First-principles data

| formula | space group | theory | result |
|---|---|---|---|
| Ti2IrCu | Fm-3m | r2SCAN | DOS at EF with SOC 1.01 per eV per atom; atomization energy per atom with SOC 5.45 eV atom⁻¹ |
| Sr2RhIrO6 | C2/m | r2SCAN | net spin moment 0.20 μ_B/atom |
| CoRhPt2 | P4/mmm | r2SCAN | saturation magnetic polarisation Js 0.65 T; degree of spin polarisation at the Fermi energy -22 % |
| C16H11Cl7CoN3 | P-1 | r²SCAN+rVV10 | nearest-neighbour bond length d(C–H) 1.08 angstrom; nearest-neighbour bond length d(C–N) 1.33 angstrom; C–C nearest-neighbor distance 1.39 angstrom; nearest-neighbour bond length d(C–Cl) 1.71 angstrom; nearest-neighbour bond length d(Co–N) 1.84 angstrom; nearest-neighbour bond length d(Co–Cl) 2.25 angstrom |
| Ca5Co2Sc2O12 | C2 | r²SCAN+U | volume per atom 12.2 A^3/atom |
| Ta5NbMo4 | P4/mmm | r2SCAN | DOS at EF with SOC 0.84 per eV per atom |
| C7H2AgI3O2 | P21/c | r²SCAN+rVV10 | EFG Vzz (Ag) -10.7 ×10²¹ V/m²; asymmetry parameter of the electric field gradient at Ag 0.48 |
| Cs2BaNp2S7 | I4/mmm | r²SCAN+rVV10 shifted to the HSE06 gap | refractive index in the long-wavelength limit 2.71; ion-clamped dielectric constant 7.34; refractive index at a wavelength of 589 nm 2.58; birefringence in the long-wavelength limit 0.173; refractive-index anisotropy at 589 nm 0.726; direct absorption onset at α = 1 μm⁻¹ 1.27 eV |